Calculated properties

When wurtz-kesterite Ag₂ZnSiS₄ ([010] axis strained by +3%, remaining dimensions unchanged) is calculated with HSE06, the mean electron effective mass is 0.23 electron masses.
When PbSnO₃ [#99] is calculated with optB86b-vdW, the mean electron effective mass is 0.26 electron masses.
When InGeS₃ [#162] is calculated with r²SCAN+rVV10, the mean electron effective mass is 0.20 electron masses.
When C₆H₆S₆ [#14] (at 4.5 GPa) is calculated with r²SCAN+D3(BJ), the mean electron effective mass is 1.37 electron masses.
When AlN [#225] is calculated with PBEsol, the mean electron effective mass is 0.39 electron masses.
We ran r2SCAN on ZrSiO₄ [#47] and found that its mean electron effective mass is 0.70 electron masses.
When rhombohedral LaAlO3 [R-3c] (+3.6% shear strain between [1-100] and [11-20]) is calculated with MGGAC, the mean electron effective mass is 0.64 electron masses.
When CsCu₂P [#141] (at 1 GPa) is calculated with AK13, the mean electron effective mass is 0.53 electron masses.
When BaGa2Se4 [Cccm] (+2.25% biaxial strain in the (010) plane) is calculated with r2SCAN, the mean electron effective mass is 0.41 electron masses.
When PdTl2F6 [P-3m1] is calculated with BEEF-vdW, the mean electron effective mass is 3.66 electron masses.
When CuFeBr₂I₂ [#1] (-2% equibiaxial strain in (010)) is calculated with r2SCAN, the mean electron effective mass is 4.76 electron masses.
When cubic BaZrO3 [Pm-3m] is calculated with HSE06, the mean electron effective mass is 0.49 electron masses.
When open-framework Si (Si24) (-0.8% axial strain in the [001] direction) is calculated with PBEsol, the mean electron effective mass is 0.27 electron masses. In the lab, unstrained Si (phase not stated) shows an electron mass of 0.19 m_e (smallest effective mass).
We ran r2SCAN on AgZnGaS3 [Cm] (+2% biaxial strain in the (001) plane) and found that its mean electron effective mass is 0.18 electron masses.
We ran r2SCAN on Cs₃VTe₄ [#217] and found that its mean electron effective mass is 1.16 electron masses.
When In₂GeCl₆ [#164] is calculated with r²SCAN+rVV10, the mean electron effective mass is 0.63 electron masses.
When Zr₃TiSe₈ [#215] is calculated with PBEsol (remark: doubtful: the gap is so narrow that the bands may be inverted), the mean electron effective mass is 0.39 electron masses.
When C₂H₉N₁₁O₈ [#15] is calculated with rVV10 (remark: doubtful), the mean electron effective mass is 5.41 electron masses.
We ran r²SCAN-L on Cu₂HgSiSSe₃ [#8] (remark: doubtful: the gap is so narrow that the bands may be inverted) and found that its mean electron effective mass is 0.08 electron masses.
When Pb₃O₄ [#55] ([100] axis strained by +1%, remaining dimensions unchanged) is calculated with optB88-vdW, the mean electron effective mass is 0.60 electron masses.
When NiGeF₄ [#15] (at 3 GPa) is calculated with PBEsol (remark: doubtful), the mean electron effective mass is 2.75 electron masses.
When Pb₂ZnO₂Cl₂ [#12] is calculated with rev-vdW-DF2, the mean electron effective mass is 0.47 electron masses.
We ran r²SCAN+rVV10 on CaNiCl₆ [#148] and found that its mean electron effective mass is 3.08 electron masses.
We ran r²SCAN+D3(BJ) on ZnO [#156] (+3.6% equibiaxial strain in (0001), other strain components zero) and found that its mean electron effective mass is 0.17 electron masses. As measured, unstrained ZnO (phase not stated) has an electron mass of 0.27 m_e (4 K).
When CaPbSn₂Te₄ [#74] (ordered, space group Imma, 62% unlike pairs) is calculated with r2SCAN, the mean electron effective mass is 0.10 electron masses.
We ran r2SCAN on half-Heusler VCoGe and found that its mean electron effective mass is 0.43 electron masses.
When Cs₂SeI₆ [#225] is calculated with r²SCAN+D3(BJ)-ATM, the mean electron effective mass is 0.25 electron masses.
When C₉H₆AuClN₃PS₃ [#2] (at 2 GPa) is calculated with r²SCAN+D3(BJ) (remark: doubtful: two programs disagree under rVV10), the mean electron effective mass is 4.19 electron masses.
When 4H-GeC (-1.5% axial strain in the [0001] direction) is calculated with LMBJ, the mean electron effective mass is 0.38 electron masses.
We ran PBEsol on Fr2NaLiSe2 [P-4m2] and found that its mean electron effective mass is 0.19 electron masses.
We ran WC on SrNa2S2 [I4/mmm] and found that its mean electron effective mass is 0.24 electron masses.
We ran HSE06 on MgAl₂O₄ [#160] ([11-20] axis strained by -3.6%, remaining dimensions unchanged) and found that its mean electron effective mass is 0.44 electron masses.